DFT results

r2SCAN+rVV10 predicts that Ba2Sc2O5 [Pbam] has an E$_f$ of -3.5 eV atom⁻¹.